Simulation summary

Crystal & Space group & Method & Result \\
\hline
rhombohedral ordered Mg$_{0.25}$Cd$_{0.75}$Br$_{2}$ & R$\bar{3}$m & r2SCAN+rVV10 & minimum magnesium–bromine bond distance d$_{min}$ 2.70 Å; minimum cadmium–bromine bond distance d$_{min}$ 2.77 Å \\
orthorhombic NiYGe & Pnma & r2SCAN meta-GGA & imaginary dielectric function ε$_{2}$ (interband only) at 3 eV 12; imaginary dielectric function ε$_{2}$ (interband only) at 5 eV 9.0 \\
half-Heusler PbAuHo & - & r2SCAN meta-GGA & stiffness coefficient c$_{11}$ 128 GPa; stiffness coefficient c$_{12}$ 60.9 GPa; stiffness coefficient c$_{44}$ 45.6 GPa \\
Ni14AlSi & P4/mmm & r2SCAN meta-GGA & average volume of nickel atoms by Bader partitioning 11.0 Å3; average volume of aluminum atoms by Bader partitioning 4.8 Å3; average volume of silicon atoms by Bader partitioning 11.0 Å3 \\